dissociation of SiCl<sub>3</sub>(NH<sub>3</sub>) into SiCl<sub>2</sub>(NH<sub>3</sub>) and Cl in the gas phase
functional: r2SCAN-D4//ωB97X-D3(BJ)
remark: not checked against measurements
ΔE<sub>diss</sub>(0 K): 2.58 eV

adsorbed CoO(CH<sub>2</sub>CHCH<sub>2</sub>) on Co(0001)
functional: optB88-vdW//rev-vdW-DF2
remark: the same calculation in rev-vdW-DF2 missed its lab check
formation energy (reference phases: Co(s), CH<sub>4</sub>(g), H<sub>2</sub>O(g), H<sub>2</sub>(g)): 2.53 eV

bare CoSi2(111), ending in a Si-Co-Si trilayer, surface Co atom (bonded to 7 Si, and to Al of the adsorbate; 0.6 Å below the adsorbate-free surface's top heavy atom) beside intact adsorbed AlMe2(OiPr), coverage 0.91 per nm²
functional: r2SCAN ΔSCF on r2SCAN+rVV10 geometries
remark: its lab check passed, but had no case like this; its calibration, in a metal, may not carry over; at best metastable, as a reacted form is lower
Fermi-referenced Co 2p3/2 XPS binding energy calibrated to a single measured peak: 778.52 eV

metal-ferroelectric-metal stack of (111)-oriented Pca2_1 Hf<sub>0.5</sub>Zr<sub>0.5</sub>O<sub>2</sub> and Mo(111) electrodes at zero bias, 6 cation monolayers, no alloy disorder, single-domain state, abrupt contacts to bcc Mo strained onto the film, P defined relative to centrosymmetric cubic fluorite
functional: RPBE on r2SCAN+rVV10 geometries
remark: the same calculation in r2SCAN+rVV10 missed its lab check; the electrode is strained by up to 7.2%; includes any change in the interface's bonding
switching-induced shift of the electron injection barrier (P away from minus toward the electrode): -0.26 eV

post-reactive complex for WOCl<sub>4</sub> + AlH(CH<sub>3</sub>)<sub>2</sub> → WH(O)Cl<sub>3</sub> + Al(CH<sub>3</sub>)<sub>2</sub>Cl (ligand exchange, gas phase), spin multiplicity 1
functional: ωB97M-V//ωB97X-D3(BJ)
remark: not checked against measurements
H − H(separated reactants) at 298 K: -173.4 kJ/mol

pristine GaAs (110) facet, Cl atom (bonded to Hf; one of 2 alike) of intact adsorbed HfCl4, 0.74 nm⁻² coverage
functional: PBEsol ΔSCF on r2SCAN+rVV10 geometries
remark: not checked against measurements
E<sub>B</sub>(Cl 2p3/2) − E<sub>B</sub>(Cl 2p3/2, Cl bonded to Hf in HfCl<sub>4</sub> gas): -2.35 eV

amorphous Ga-Zn-O with Ga:Zn = 2:1, Ga atom (bonded to 5 O; 3.85 Å from the defect) at interstitial H (charge -1; as a hydroxyl; nearest metals Ga at 2.5 Å, Ga at 2.5 Å, Zn at 2.6 Å, Zn at 2.7 Å and Ga at 3.1 Å)
functional: DFT-r2SCAN
remark: such values missed their lab check; a learned potential made the glass; metals trap two of the electrons, and in HSE06 such forms are almost never as stable as charge +1; includes a lasting rearrangement of the glass
C_Q(⁷¹Ga): 14.8 MHz
asymmetry parameter of the nuclear quadrupole interaction: 0.73

aluminium [Fm-3m], P randomly substituted for Al, concentration of 12.0 per 100 host sites, no thermal vibrations, isotropic average
functional: LDA + Kubo-Greenwood on PBEsol geometries
remark: not checked against measurements
residual resistivity ρ<sub>0</sub>: 25.8 micro-ohm cm
residual resistivity per unit defect concentration: 2.1 μΩ cm per % of sites

hafnium zirconate [P2<sub>1</sub>], Mg interstitial, chemically ordered alloy
functional: DD-RSH-CAM
remark: a lower state may be missing; this method missed its lab check
transition level ε(2+/+) measured from the VBM: 5.48 eV
transition level ε(2+/+) measured down from the CBM: 1.26 eV
transition level ε(+/0) measured from the VBM: 5.75 eV
donor ionization energy (+/0): 0.99 eV

uncovered amorphous InGaZnO<sub>4</sub> surface, etch step HBr(g) → Br (on 2 Zn) + H (on 1 O) (HBr splitting its H-Br bond, starting over Ga and O), periodic surface cell, 1.16 nm² in area
functional: r2SCAN+rVV10
remark: not checked against measurements; one patch of a glass that a learned potential made
reaction energy referenced to the separated reactants: -2.82 eV

adsorbed SiH<sub>3</sub>N(CH<sub>3</sub>)<sub>2</sub> on W(110)
functional: detailed balance with unit sticking on optB88-vdW//rev-vdW-DF2
remark: the same calculation in rev-vdW-DF2 missed its lab check on binding energies
log10 of the desorption rate constant in s⁻¹ at 200 °C: -13.6
log10 of the desorption rate constant in s⁻¹ at 300 °C: -7.9
log10 of the desorption rate constant in s⁻¹ at 400 °C: -4.0

the reaction CH3CHC(O)CHCCC* + O* → CH2CHC(O)CHCCC* + OH* on Ir(211)
functional: harmonic transition-state theory on RPBE//rev-vdW-DF2
log10 of the forward rate constant in s⁻¹ at 200 °C, per site at unit coverages: -8.0
log10 of the forward rate constant in s⁻¹ at 300 °C, per site at unit coverages: -4.4
log10 of the forward rate constant in s⁻¹ at 400 °C, per site at unit coverages: -1.8
base-10 logarithm of the per-site reverse rate constant in s⁻¹ at 300 °C and unit coverages: -4.2

unmodified gold (111), ordered monolayer of the phosphonic acid C8H19O3P (R-PO(OH)2 → RPO3* + H2, R = octyl), Γ = 4.58 molecules nm⁻², 1/cell
functional: optB88-vdW on rev-vdW-DF2 geometries
remark: not checked against measurements; without the herringbone reconstruction
energy of reaction per attached molecule starting from the unfunctionalised substrate and the gas (negative if downhill): 0.32 eV

appearance of Br⁺ from gaseous SiBrI under electron impact (co-products: SiI + 2 e⁻)
functional: PBE0-D3(BJ)//ωB97X-D3(BJ)
remark: not checked against measurements
thermodynamic threshold (T = 0 K): 15.36 eV

gaseous FeBr(CO)⁻, triplet, anion of: bromo(carbonyl)iron
functional: ωB97X-D3(BJ)
zero-point energy correction: 0.237 eV
lowest harmonic vibrational frequency: 75 cm^-1
maximum harmonic vibrational wavenumber: 1913 cm^-1

B4 Lu1 Ru1 [Pbam], r²SCAN geometry, c < a < b setting
functional: LAK
specific Sharvin conductance, (001) plane: 0.214 ×10¹⁵ S/m²
specific Sharvin conductance, (100) plane: 0.256 ×10¹⁵ S/m²
specific Sharvin conductance, (010) plane: 0.235 ×10¹⁵ S/m²
specific Sharvin conductance, (110) plane: 0.258 ×10¹⁵ S/m²
specific Sharvin conductance, (101) plane: 0.235 ×10¹⁵ S/m²
specific Sharvin conductance, (011) plane: 0.221 ×10¹⁵ S/m²